Compound; Space group; Method; Density of states within about 0.4 eV of the Fermi level [states/eV per atom]
TaMoCN; No. 156; r2SCAN; 0.297